RPBE//rev-vdW-DF2 predicts that Mo((CH3)3CN)2Cl2 adsorbed on Mo(110) (remark: the same calculation in rev-vdW-DF2 missed its lab check on binding energies; some starts fell apart, so it may be short-lived) has a harmonic Gibbs free energy of adsorption at 10 Pa and 200 °C of -0.78 eV, a harmonic Gibbs free energy of adsorption at 10 Pa and 300 °C of -0.45 eV and a harmonic Gibbs free energy of adsorption at 10 Pa and 400 °C of -0.13 eV.